Relaxed structures from a DFT study of Mg at the Σ9 (221)[1-10] symmetric tilt grain boundary in fcc Rh

They can include metastable forms and reference structures, such as a clean host or a free molecule. Learned potentials proposed many of the starting structures, and made any amorphous part.

A periodic cell (MgRh151), relaxed in r2SCAN with the first 24 atoms held:
152
Lattice="5.3749 8.0623 0 -5.3749 8.0623 0 0 0 24.6096" pbc="T T T"
Rh 0.672 2.05 0.546
Rh -2.016 10.112 0.546
Rh 0.672 10.112 0.546
Rh 3.359 10.112 0.546
Rh -0.672 4.211 1.101
Rh 2.016 4.21 1.101
Rh -0.672 12.273 1.101
Rh 2.016 12.273 1.101
Rh -2.016 6.545 1.684
Rh 0.672 6.545 1.684
Rh 3.359 6.545 1.684
Rh 0.672 14.607 1.684
Rh -0.672 2.514 22.925
Rh -3.359 10.576 22.925
Rh -0.672 10.576 22.925
Rh 2.016 10.576 22.925
Rh -4.703 8.241 23.508
Rh -2.016 8.241 23.508
Rh 0.672 8.241 23.508
Rh 3.359 8.241 23.508
Rh -3.359 6.081 24.064
Rh -0.672 6.081 24.064
Rh 2.016 6.081 24.064
Rh -0.672 14.143 24.064
Rh -3.361 8.727 2.362
Rh -0.672 8.727 2.362
Rh 2.014 8.727 2.362
Rh 4.702 8.727 2.362
Rh 0.67 2.916 3.011
Rh -2.017 10.978 3.013
Rh 0.672 10.978 3.01
Rh 3.358 10.978 3.011
Rh -3.359 5.165 3.606
Rh -0.674 5.165 3.606
Rh 2.016 5.162 3.606
Rh -0.674 13.225 3.606
Rh -4.705 7.385 4.244
Rh 0.67 7.385 4.244
Rh 3.357 7.386 4.243
Rh -2.017 7.388 4.253
Rh -0.673 1.562 4.901
Rh -3.362 9.625 4.901
Rh -0.673 9.625 4.9
Rh 2.014 9.624 4.901
Rh -2.016 3.82 5.513
Rh 0.672 3.821 5.509
Rh -2.015 11.881 5.519
Rh 0.671 11.883 5.509
Rh 2.018 6.042 6.147
Rh -0.675 14.104 6.147
Rh -3.364 6.037 6.153
Rh -0.668 6.037 6.153
Rh -4.706 8.26 6.785
Rh -2.017 8.256 6.772
Rh 0.671 8.26 6.784
Rh 3.357 8.26 6.783
Rh -0.671 2.458 7.395
Rh -3.359 10.521 7.4
Rh -0.672 10.521 7.4
Rh 2.015 10.52 7.395
Rh 0.664 4.706 8.036
Rh 0.68 12.768 8.036
Rh -2.015 4.701 8.053
Rh -2.016 12.755 8.061
Rh -3.36 6.918 8.699
Rh -0.673 6.918 8.698
Rh 2.017 6.91 8.698
Rh -0.676 14.972 8.698
Rh 0.682 1.105 9.294
Rh -2.016 9.157 9.278
Rh 0.661 9.167 9.294
Rh 3.359 9.168 9.283
Rh -0.674 3.358 9.927
Rh 1.987 3.356 9.919
Rh -0.646 11.42 9.919
Rh 2.015 11.419 9.927
Rh -2.017 5.544 10.627
Rh 0.675 5.526 10.627
Rh 0.665 13.59 10.627
Rh 3.357 5.5 10.655
Rh -3.379 7.872 11.184
Rh -0.653 7.871 11.181
Rh 2.02 7.873 11.19
Rh 4.697 7.872 11.188
Rh 0.636 1.968 11.751
Rh 0.702 10.031 11.752
Rh 3.357 10.041 11.758
Mg -2.017 10.073 11.769
Rh -3.36 6.023 12.852
Rh -0.678 6.023 12.852
Rh 2 6.042 12.864
Rh -0.665 14.104 12.864
Rh -2.018 3.863 13.403
Rh 0.676 3.86 13.396
Rh 0.664 11.922 13.397
Rh -2.018 11.981 13.444
Rh -0.674 1.531 13.993
Rh -3.377 9.606 14.002
Rh -0.664 9.606 14.002
Rh 2.01 9.592 13.992
Rh -4.699 7.411 14.672
Rh -2.018 7.419 14.66
Rh 0.663 7.412 14.672
Rh 3.357 7.412 14.678
Rh -3.357 5.155 15.316
Rh -0.676 5.155 15.315
Rh 2.005 5.165 15.335
Rh -0.663 13.228 15.335
Rh 0.667 2.913 15.922
Rh -2.017 10.967 15.897
Rh 0.673 10.975 15.921
Rh 3.357 10.97 15.917
Rh -3.359 8.747 16.557
Rh -0.675 8.747 16.559
Rh 2.013 8.747 16.554
Rh 4.703 8.746 16.554
Rh -2.016 6.505 17.206
Rh 0.671 6.502 17.209
Rh 3.358 6.505 17.216
Rh 0.671 14.564 17.209
Rh -0.675 4.242 17.824
Rh 2.014 4.242 17.828
Rh -0.676 12.303 17.828
Rh 2.013 12.304 17.824
Rh 0.671 2.024 18.462
Rh -2.017 10.088 18.46
Rh 0.669 10.086 18.462
Rh 3.357 10.085 18.459
Rh -3.359 7.868 19.092
Rh -0.674 7.867 19.092
Rh 2.015 7.867 19.094
Rh 4.703 7.867 19.094
Rh -2.018 5.605 19.703
Rh 0.669 5.606 19.707
Rh 3.357 5.604 19.708
Rh 0.67 13.668 19.706
Rh -0.675 3.365 20.366
Rh 2.013 3.365 20.368
Rh -0.674 11.427 20.367
Rh 2.013 11.427 20.366
Rh 0.67 1.139 21
Rh -2.017 9.203 21.002
Rh 0.671 9.201 21
Rh 3.358 9.201 20.998
Rh -3.362 6.953 21.596
Rh -0.674 6.953 21.596
Rh 2.014 6.953 21.597
Rh -0.673 15.015 21.598
Rh -2.017 4.703 22.244
Rh 0.67 4.702 22.247
Rh -2.017 12.764 22.247
Rh 0.67 12.764 22.247

A slab (MgRh151, net moment 3.6 μB), relaxed in r2SCAN with the first 24 atoms held:
152
Lattice="5.3749 8.0623 0 -5.3749 8.0623 0 0 0 36.47" pbc="T T F"
Rh -0.674 2.498 16.539
Rh -3.361 10.56 16.539
Rh -0.673 10.56 16.539
Rh 2.014 10.56 16.539
Rh -4.705 8.234 17.149
Rh -2.017 8.234 17.149
Rh 0.67 8.234 17.149
Rh 3.358 8.234 17.149
Rh -3.361 6.07 17.683
Rh -0.674 6.07 17.683
Rh 2.014 6.069 17.683
Rh -0.673 14.132 17.683
Rh 0.67 2.067 18.78
Rh -2.017 10.13 18.78
Rh 0.67 10.13 18.78
Rh 3.358 10.13 18.78
Rh -0.674 4.225 19.342
Rh 2.014 4.225 19.342
Rh -0.673 12.287 19.342
Rh 2.014 12.287 19.342
Rh -2.017 6.571 19.915
Rh 0.67 6.571 19.915
Rh 3.358 6.571 19.915
Rh 0.67 14.633 19.915
Rh -3.365 5.971 6.501
Rh -0.677 5.971 6.501
Rh 2.01 5.971 6.501
Rh -0.677 14.033 6.501
Rh -2.021 3.79 7.076
Rh 0.666 3.79 7.076
Rh -2.021 11.852 7.076
Rh 0.666 11.852 7.076
Rh -0.677 1.584 7.682
Rh -3.365 9.647 7.683
Rh -0.677 9.646 7.683
Rh 2.01 9.647 7.682
Rh -4.706 7.411 8.237
Rh -2.019 7.411 8.237
Rh 0.668 7.411 8.237
Rh 3.356 7.411 8.237
Rh -3.36 5.15 8.934
Rh -0.673 5.15 8.934
Rh 2.014 5.15 8.934
Rh -0.673 13.212 8.934
Rh 0.671 2.882 9.569
Rh -2.016 10.944 9.569
Rh 0.671 10.944 9.569
Rh 3.359 10.944 9.569
Rh -3.36 8.699 10.166
Rh -0.673 8.699 10.166
Rh 2.014 8.699 10.166
Rh 4.702 8.699 10.166
Rh -2.017 6.474 10.823
Rh 0.67 6.474 10.823
Rh 3.357 6.474 10.823
Rh 0.67 14.536 10.823
Rh -0.675 4.231 11.431
Rh 2.012 4.231 11.432
Rh -0.675 12.294 11.431
Rh 2.013 12.294 11.431
Rh 0.669 2.007 12.082
Rh -2.018 10.069 12.082
Rh 0.669 10.069 12.082
Rh 3.357 10.069 12.082
Rh -3.361 7.854 12.704
Rh -0.674 7.854 12.704
Rh 2.014 7.854 12.704
Rh 4.701 7.854 12.704
Rh -2.018 5.595 13.331
Rh 0.67 5.595 13.331
Rh 3.357 5.595 13.331
Rh 0.67 13.658 13.331
Rh -0.675 3.347 13.989
Rh 2.012 3.348 13.989
Rh -0.675 11.41 13.989
Rh 2.012 11.41 13.989
Rh 0.669 1.122 14.62
Rh -2.019 9.185 14.62
Rh 0.669 9.184 14.62
Rh 3.356 9.184 14.62
Rh -3.363 6.948 15.224
Rh -0.675 6.948 15.224
Rh 2.012 6.948 15.224
Rh -0.675 15.01 15.224
Rh -2.019 4.691 15.861
Rh 0.669 4.691 15.862
Rh -2.019 12.753 15.862
Rh 0.669 12.753 15.862
Rh -3.363 8.754 20.608
Rh -0.675 8.754 20.609
Rh 2.012 8.752 20.605
Rh 4.7 8.753 20.606
Rh 0.668 2.943 21.25
Rh -2.019 11.006 21.251
Rh 0.669 11.005 21.25
Rh 3.355 11.005 21.25
Rh -3.361 5.191 21.847
Rh -0.676 5.191 21.848
Rh 2.015 5.187 21.847
Rh -0.677 13.249 21.847
Rh -4.708 7.41 22.478
Rh -2.019 7.414 22.497
Rh 0.67 7.41 22.478
Rh 3.356 7.411 22.476
Rh -0.674 1.591 23.14
Rh -3.363 9.657 23.14
Rh -0.673 9.658 23.14
Rh 2.014 9.654 23.14
Rh -2.018 3.853 23.761
Rh 0.669 3.852 23.758
Rh -2.018 11.912 23.772
Rh 0.67 11.914 23.758
Rh -3.367 6.064 24.393
Rh -0.67 6.065 24.392
Rh 2.014 6.071 24.382
Rh -0.677 14.132 24.382
Rh -4.705 8.294 25.041
Rh -2.019 8.289 25.023
Rh 0.666 8.294 25.042
Rh 3.356 8.291 25.039
Rh -0.674 2.474 25.646
Rh 2.014 10.537 25.645
Rh -3.358 10.535 25.653
Rh -0.677 10.534 25.654
Rh -2.016 4.707 26.307
Rh 0.664 4.706 26.284
Rh -2.017 12.759 26.303
Rh 0.677 12.767 26.285
Rh 2.014 6.936 26.897
Rh -3.356 6.951 26.907
Rh -0.677 6.951 26.906
Rh -0.672 14.998 26.897
Rh 0.678 1.153 27.542
Rh 0.662 9.216 27.543
Rh 3.357 9.207 27.528
Rh -2.018 9.222 27.564
Rh -0.669 3.42 28.216
Rh 2.002 3.406 28.228
Rh -0.666 11.468 28.227
Rh 2.009 11.483 28.217
Rh 0.669 5.641 28.791
Rh 3.354 5.629 28.782
Rh -2.02 5.664 28.795
Rh 0.663 13.704 28.791
Rh 2.007 7.832 29.39
Rh 4.697 7.831 29.39
Rh -3.378 7.864 29.386
Rh -0.664 7.863 29.387
Rh 0.598 1.967 29.959
Rh 0.735 10.031 29.959
Rh 3.354 10.028 29.958
Mg -2.019 10.159 30.217

A slab (MgRh151, net moment 8.4 μB), relaxed in r2SCAN with the first 24 atoms held:
152
Lattice="5.3749 8.0623 0 -5.3749 8.0623 0 0 0 36.47" pbc="T T F"
Rh -0.674 2.498 16.539
Rh -3.361 10.56 16.539
Rh -0.673 10.56 16.539
Rh 2.014 10.56 16.539
Rh -4.705 8.234 17.149
Rh -2.017 8.234 17.149
Rh 0.67 8.234 17.149
Rh 3.358 8.234 17.149
Rh -3.361 6.07 17.683
Rh -0.674 6.07 17.683
Rh 2.014 6.069 17.683
Rh -0.673 14.132 17.683
Rh 0.67 2.067 18.78
Rh -2.017 10.13 18.78
Rh 0.67 10.13 18.78
Rh 3.358 10.13 18.78
Rh -0.674 4.225 19.342
Rh 2.014 4.225 19.342
Rh -0.673 12.287 19.342
Rh 2.014 12.287 19.342
Rh -2.017 6.571 19.915
Rh 0.67 6.571 19.915
Rh 3.358 6.571 19.915
Rh 0.67 14.633 19.915
Rh -3.365 5.971 6.501
Rh -0.677 5.971 6.501
Rh 2.01 5.971 6.501
Rh -0.677 14.033 6.501
Rh -2.021 3.79 7.076
Rh 0.666 3.79 7.076
Rh -2.021 11.852 7.076
Rh 0.666 11.852 7.076
Rh -0.677 1.584 7.682
Rh -3.365 9.647 7.682
Rh -0.677 9.647 7.682
Rh 2.01 9.647 7.682
Rh -4.706 7.411 8.237
Rh -2.019 7.411 8.237
Rh 0.669 7.411 8.237
Rh 3.356 7.411 8.237
Rh -3.361 5.15 8.934
Rh -0.673 5.15 8.934
Rh 2.014 5.15 8.934
Rh -0.673 13.212 8.934
Rh 0.671 2.882 9.569
Rh -2.016 10.944 9.569
Rh 0.671 10.944 9.569
Rh 3.359 10.944 9.569
Rh -3.36 8.699 10.166
Rh -0.673 8.699 10.166
Rh 2.014 8.699 10.166
Rh 4.702 8.699 10.166
Rh -2.017 6.474 10.823
Rh 0.67 6.474 10.823
Rh 3.357 6.474 10.823
Rh 0.67 14.536 10.823
Rh -0.675 4.231 11.431
Rh 2.013 4.231 11.431
Rh -0.675 12.294 11.431
Rh 2.012 12.294 11.431
Rh 0.669 2.007 12.081
Rh -2.018 10.069 12.081
Rh 0.669 10.069 12.081
Rh 3.357 10.069 12.081
Rh -3.361 7.854 12.704
Rh -0.674 7.854 12.704
Rh 2.014 7.854 12.704
Rh 4.701 7.854 12.704
Rh -2.018 5.595 13.331
Rh 0.67 5.595 13.331
Rh 3.357 5.595 13.331
Rh 0.67 13.658 13.331
Rh -0.675 3.347 13.989
Rh 2.012 3.347 13.989
Rh -0.675 11.41 13.989
Rh 2.012 11.41 13.989
Rh 0.669 1.122 14.62
Rh -2.019 9.185 14.62
Rh 0.669 9.184 14.62
Rh 3.356 9.184 14.62
Rh -3.362 6.948 15.224
Rh -0.675 6.948 15.224
Rh 2.012 6.948 15.224
Rh -0.675 15.011 15.224
Rh -2.019 4.691 15.861
Rh 0.668 4.691 15.861
Rh -2.019 12.753 15.861
Rh 0.669 12.753 15.861
Rh -3.363 8.754 20.606
Rh -0.674 8.755 20.607
Rh 2.014 8.752 20.606
Rh 4.698 8.752 20.607
Rh 3.356 11.008 21.249
Rh 0.668 2.942 21.25
Rh -2.018 11.003 21.266
Rh 0.669 11.005 21.251
Rh -3.363 5.188 21.846
Rh -0.674 5.188 21.847
Rh 2.013 5.188 21.847
Rh -0.675 13.25 21.847
Rh -4.709 7.408 22.476
Rh -2.019 7.409 22.476
Rh 0.671 7.408 22.476
Rh 3.356 7.407 22.486
Rh -0.678 1.591 23.139
Rh -3.367 9.646 23.145
Rh -0.669 9.646 23.144
Rh 2.017 9.654 23.139
Rh -2.017 3.855 23.762
Rh 0.671 3.856 23.764
Rh -2.017 11.912 23.759
Rh 0.67 11.919 23.764
Rh -3.363 6.072 24.384
Rh -0.673 6.072 24.384
Rh 2.015 6.069 24.396
Rh -0.676 14.131 24.397
Rh -4.704 8.295 25.027
Rh -2.018 8.296 25.04
Rh 0.667 8.296 25.026
Rh 3.356 8.287 25.047
Rh -0.673 2.474 25.642
Rh -3.357 10.541 25.645
Rh -0.677 10.542 25.645
Rh 2.014 10.536 25.642
Rh -2.017 4.703 26.297
Rh 0.678 4.708 26.306
Rh -2.018 12.782 26.317
Rh 0.661 12.771 26.306
Rh 2.03 6.927 26.942
Rh -3.364 6.952 26.894
Rh -0.667 6.952 26.892
Rh -0.689 14.989 26.942
Rh 0.667 1.139 27.52
Rh -2.017 9.216 27.532
Rh 0.674 9.201 27.519
Rh 3.357 9.2 27.537
Rh -0.672 3.406 28.222
Rh 1.998 3.417 28.211
Rh -0.661 11.478 28.212
Rh 2.009 11.469 28.221
Rh 0.615 5.633 28.778
Rh -2.02 5.652 28.795
Rh 0.72 13.696 28.78
Mg 3.355 5.506 29.226
Rh -3.376 7.86 29.388
Rh -0.664 7.86 29.388
Rh 2.006 7.894 29.404
Rh 4.703 7.892 29.404
Rh 0.679 1.984 29.973
Rh 0.655 10.048 29.973
Rh 3.355 10.049 29.975
Rh -2.021 10.059 29.95

A slab (MgRh151, net moment 5.3 μB), relaxed in r2SCAN with the first 24 atoms held:
152
Lattice="5.3749 8.0623 0 -5.3749 8.0623 0 0 0 36.47" pbc="T T F"
Rh -0.674 2.498 16.539
Rh -3.361 10.56 16.539
Rh -0.673 10.56 16.539
Rh 2.014 10.56 16.539
Rh -4.705 8.234 17.149
Rh -2.017 8.234 17.149
Rh 0.67 8.234 17.149
Rh 3.358 8.234 17.149
Rh -3.361 6.07 17.683
Rh -0.674 6.07 17.683
Rh 2.014 6.069 17.683
Rh -0.673 14.132 17.683
Rh 0.67 2.067 18.78
Rh -2.017 10.13 18.78
Rh 0.67 10.13 18.78
Rh 3.358 10.13 18.78
Rh -0.674 4.225 19.342
Rh 2.014 4.225 19.342
Rh -0.673 12.287 19.342
Rh 2.014 12.287 19.342
Rh -2.017 6.571 19.915
Rh 0.67 6.571 19.915
Rh 3.358 6.571 19.915
Rh 0.67 14.633 19.915
Rh -3.365 5.971 6.501
Rh -0.677 5.971 6.501
Rh 2.01 5.971 6.501
Rh -0.677 14.033 6.501
Rh -2.021 3.79 7.076
Rh 0.666 3.79 7.076
Rh -2.021 11.852 7.076
Rh 0.666 11.852 7.076
Rh -0.677 1.584 7.682
Rh -3.365 9.646 7.683
Rh -0.677 9.646 7.682
Rh 2.01 9.646 7.683
Rh -4.706 7.411 8.237
Rh -2.019 7.411 8.237
Rh 0.669 7.411 8.237
Rh 3.356 7.411 8.237
Rh -3.361 5.15 8.934
Rh -0.673 5.149 8.934
Rh 2.014 5.15 8.934
Rh -0.673 13.212 8.934
Rh 0.671 2.881 9.569
Rh -2.016 10.944 9.569
Rh 0.671 10.944 9.569
Rh 3.359 10.944 9.569
Rh -3.36 8.699 10.166
Rh -0.673 8.699 10.166
Rh 2.015 8.699 10.166
Rh 4.702 8.699 10.166
Rh -2.017 6.474 10.823
Rh 0.67 6.474 10.823
Rh 3.357 6.474 10.823
Rh 0.67 14.536 10.823
Rh -0.675 4.231 11.431
Rh 2.013 4.231 11.431
Rh -0.675 12.293 11.431
Rh 2.013 12.293 11.431
Rh 0.669 2.007 12.082
Rh -2.018 10.069 12.082
Rh 0.669 10.069 12.082
Rh 3.357 10.069 12.082
Rh -3.361 7.854 12.704
Rh -0.673 7.854 12.704
Rh 2.014 7.854 12.704
Rh 4.701 7.854 12.704
Rh -2.018 5.595 13.331
Rh 0.67 5.595 13.331
Rh 3.357 5.595 13.331
Rh 0.67 13.657 13.331
Rh -0.675 3.347 13.989
Rh 2.012 3.347 13.989
Rh -0.675 11.41 13.989
Rh 2.012 11.41 13.989
Rh 0.669 1.122 14.62
Rh -2.018 9.184 14.62
Rh 0.669 9.184 14.62
Rh 3.356 9.184 14.62
Rh -3.363 6.948 15.224
Rh -0.675 6.948 15.224
Rh 2.013 6.948 15.224
Rh -0.675 15.01 15.224
Rh -2.019 4.691 15.861
Rh 0.668 4.691 15.861
Rh -2.019 12.753 15.861
Rh 0.669 12.753 15.861
Rh -3.362 8.753 20.604
Rh -0.675 8.752 20.606
Rh 2.013 8.753 20.604
Rh 4.7 8.753 20.609
Rh 0.667 2.942 21.249
Rh 3.358 11.004 21.25
Rh -2.02 11.004 21.251
Rh 0.669 11.004 21.252
Rh -3.361 5.187 21.845
Rh -0.674 5.187 21.846
Rh 2.012 5.187 21.846
Rh -0.675 13.246 21.859
Rh -4.705 7.409 22.479
Rh -2.019 7.409 22.477
Rh 0.669 7.409 22.477
Rh 3.355 7.409 22.479
Rh -0.674 1.586 23.146
Rh -3.363 9.65 23.136
Rh 2.015 9.65 23.136
Rh -0.674 9.652 23.137
Rh -2.015 3.853 23.762
Rh 0.668 3.852 23.762
Rh -2.022 11.909 23.769
Rh 0.675 11.909 23.768
Rh -3.365 6.071 24.384
Rh -0.674 6.07 24.383
Rh 2.016 6.07 24.385
Rh -0.674 14.131 24.381
Rh -4.708 8.292 25.048
Rh -2.021 8.29 25.039
Rh 0.671 8.29 25.039
Rh 3.358 8.291 25.047
Rh -0.674 2.468 25.646
Rh -3.358 10.538 25.632
Rh -0.673 10.536 25.647
Rh 2.011 10.539 25.631
Rh -2.015 4.699 26.295
Rh 0.671 4.699 26.295
Rh -2.01 12.768 26.293
Rh 0.667 12.769 26.293
Rh -3.373 6.944 26.908
Rh -0.673 6.944 26.897
Rh 2.026 6.944 26.91
Rh -0.673 15.025 26.955
Rh -2.018 9.219 27.525
Rh 0.673 9.22 27.524
Rh 0.658 1.141 27.561
Rh 3.369 9.203 27.56
Rh -0.675 3.388 28.224
Rh 2.013 3.404 28.212
Rh -0.674 11.489 28.227
Rh 2.013 11.467 28.211
Rh -2.021 5.635 28.784
Rh 0.665 5.634 28.784
Rh 3.312 5.62 28.779
Rh 0.708 13.682 28.779
Rh -0.677 7.846 29.397
Rh -3.322 7.855 29.385
Rh 1.968 7.854 29.385
Mg 4.698 7.742 29.757
Rh 0.666 1.986 29.971
Rh -2.023 10.036 29.961
Rh 0.672 10.034 29.961
Rh 3.357 10.049 29.97

A slab (MgRh151, net moment 5.8 μB), relaxed in r2SCAN with the first 24 atoms held:
152
Lattice="5.3749 8.0623 0 -5.3749 8.0623 0 0 0 36.47" pbc="T T F"
Rh -0.674 2.498 16.539
Rh -3.361 10.56 16.539
Rh -0.673 10.56 16.539
Rh 2.014 10.56 16.539
Rh -4.705 8.234 17.149
Rh -2.017 8.234 17.149
Rh 0.67 8.234 17.149
Rh 3.358 8.234 17.149
Rh -3.361 6.07 17.683
Rh -0.674 6.07 17.683
Rh 2.014 6.069 17.683
Rh -0.673 14.132 17.683
Rh 0.67 2.067 18.78
Rh -2.017 10.13 18.78
Rh 0.67 10.13 18.78
Rh 3.358 10.13 18.78
Rh -0.674 4.225 19.342
Rh 2.014 4.225 19.342
Rh -0.673 12.287 19.342
Rh 2.014 12.287 19.342
Rh -2.017 6.571 19.915
Rh 0.67 6.571 19.915
Rh 3.358 6.571 19.915
Rh 0.67 14.633 19.915
Rh -3.365 5.971 6.5
Rh -0.677 5.971 6.5
Rh 2.01 5.971 6.5
Rh -0.677 14.033 6.5
Rh -2.021 3.79 7.076
Rh 0.666 3.79 7.076
Rh -2.021 11.852 7.076
Rh 0.666 11.852 7.076
Rh -0.677 1.584 7.682
Rh -3.365 9.647 7.682
Rh -0.677 9.647 7.682
Rh 2.01 9.647 7.682
Rh -4.706 7.411 8.237
Rh -2.019 7.411 8.237
Rh 0.669 7.411 8.237
Rh 3.356 7.411 8.237
Rh -3.36 5.15 8.934
Rh -0.673 5.15 8.934
Rh 2.014 5.15 8.933
Rh -0.673 13.212 8.934
Rh 0.671 2.882 9.569
Rh -2.016 10.944 9.569
Rh 0.671 10.944 9.569
Rh 3.359 10.944 9.569
Rh -3.36 8.699 10.166
Rh -0.673 8.699 10.166
Rh 2.015 8.699 10.166
Rh 4.702 8.699 10.166
Rh -2.017 6.474 10.823
Rh 0.67 6.474 10.823
Rh 3.357 6.474 10.822
Rh 0.67 14.536 10.822
Rh -0.675 4.231 11.431
Rh 2.013 4.231 11.431
Rh -0.675 12.294 11.431
Rh 2.012 12.294 11.431
Rh 0.669 2.007 12.081
Rh -2.018 10.069 12.082
Rh 0.669 10.069 12.082
Rh 3.357 10.069 12.081
Rh -3.361 7.854 12.703
Rh -0.674 7.854 12.704
Rh 2.014 7.854 12.703
Rh 4.701 7.854 12.703
Rh -2.018 5.595 13.331
Rh 0.67 5.595 13.331
Rh 3.357 5.595 13.331
Rh 0.67 13.658 13.331
Rh -0.675 3.348 13.989
Rh 2.012 3.348 13.989
Rh -0.675 11.41 13.989
Rh 2.012 11.41 13.989
Rh 0.669 1.122 14.62
Rh -2.019 9.184 14.62
Rh 0.669 9.184 14.62
Rh 3.356 9.184 14.62
Rh -3.362 6.948 15.224
Rh -0.675 6.948 15.224
Rh 2.013 6.948 15.224
Rh -0.675 15.011 15.224
Rh -2.019 4.691 15.861
Rh 0.669 4.691 15.861
Rh -2.018 12.753 15.861
Rh 0.668 12.753 15.861
Rh -3.363 8.75 20.6
Rh -0.675 8.751 20.606
Rh 2.014 8.751 20.6
Rh 4.7 8.754 20.609
Rh 0.668 2.946 21.248
Rh 3.357 11.008 21.248
Rh -2.024 11 21.254
Rh 0.675 11 21.254
Rh -0.675 5.188 21.849
Rh -0.674 13.246 21.831
Rh -3.362 5.189 21.85
Rh 2.013 5.189 21.851
Rh -4.707 7.411 22.482
Rh -2.019 7.41 22.481
Rh 0.669 7.41 22.481
Rh 3.358 7.411 22.482
Rh -0.674 1.591 23.14
Rh -3.355 9.66 23.129
Rh -0.673 9.658 23.142
Rh 2.008 9.66 23.129
Rh -2.019 3.855 23.767
Rh 0.672 3.855 23.767
Rh -2.015 11.92 23.768
Rh 0.668 11.919 23.768
Rh -3.376 6.073 24.398
Rh -0.674 6.068 24.39
Rh 2.027 6.073 24.398
Rh -0.675 14.133 24.373
Rh -4.692 8.306 25.029
Rh -2.017 8.289 25.04
Rh 0.668 8.289 25.039
Rh 3.342 8.305 25.029
Rh -3.368 10.524 25.644
Rh -0.673 10.537 25.645
Rh 2.021 10.524 25.643
Rh -0.674 2.458 25.651
Rh -2.019 4.697 26.305
Rh 0.671 4.696 26.305
Rh -2.022 12.755 26.304
Rh 0.675 12.754 26.306
Rh -3.347 6.943 26.913
Rh -0.672 6.944 26.903
Rh 2.003 6.941 26.912
Mg -0.673 15.008 26.932
Rh 0.675 1.153 27.547
Rh -2.014 9.224 27.532
Rh 0.67 9.223 27.532
Rh 3.354 9.217 27.547
Rh -0.675 3.414 28.23
Rh 2.022 3.426 28.236
Rh -0.674 11.497 28.229
Rh 2.004 11.487 28.238
Rh 3.346 5.643 28.809
Rh -2.02 5.653 28.794
Rh 0.668 5.653 28.793
Rh 0.68 13.704 28.808
Rh -3.375 7.858 29.388
Rh -0.675 7.858 29.388
Rh 2.024 7.857 29.388
Rh 4.7 7.873 29.396
Rh 0.68 1.994 29.971
Rh -2.016 10.039 29.965
Rh 0.662 10.038 29.965
Rh 3.344 10.055 29.971
